Calculated properties

r2SCAN run on Nb4Zn2C (space group Fd-3m) finished: plasma frequency = 2.02 eV, rms Fermi velocity = 2.08 ×10⁵ m/s, resistivity times mean free path = 28.1 ×10⁻¹⁶ Ω m²
r2SCAN run on monoclinic In₂Ag₅F₁₂ (space group C2/m, No. 12) finished: distance to the next valence band of its spin = 0.25 eV
r2SCAN shifted to the HSE06 gap run on monoclinic Ag₂SeF₆ (space group C2/m, No. 12) finished: refractive index at long wavelengths = 1.82, electronic permittivity = 3.32, refractive index at 589 nm = 1.87, birefringence at long wavelengths = 0.039, birefringence at 589 nm = 0.041, Abbe number = 23
r2SCAN run on hexagonal CuSrP (space group P6₃/mmc, No. 194) finished: interband ε2 (3 eV) = 11, interband ε2 (5 eV) = 6.6